First-principles data

Within r2SCAN meta-GGA, the (110) surface of Al5Co4Fe [P4/mmm, No. 123] (6.0 Å thin film) (remark: doubtful) is found to have a surface energy σ of 2.20 J m-2.
The (11-20) surface of CdMgSeTe [R3m, No. 160] (8.8 Å thin film) was studied in DFT (PBEsol), where its surface energy σ equals 0.33 J m-2.
The (110) surface of AuCu2Rh [P4/mmm, No. 123] (3.9 Å thin film) was studied in r2SCAN meta-GGA, where its surface energy σ equals 1.68 J m-2.
The (10-10) surface of Co2Ga3Ni [P-3m1, No. 164] (3.5 Å thin film) was studied in DFT (PBEsol), where its surface energy σ equals 1.91 J m-2.